YAG (Y3Al5O12), Ta_Y defect | DD-RSH-CAM | shortest Ta–O separation, defect charge -1: 2.22 Å | Ta off-site displacement, q = -1: 0.25 Å
alpha-Al2O3, Ta_i defect | r²SCAN (remark: the guest may have taken a host atom's site) | shortest Ta–O separation, defect charge +5: 1.85 Å | shortest Ta–O separation, defect charge +4: 1.87 Å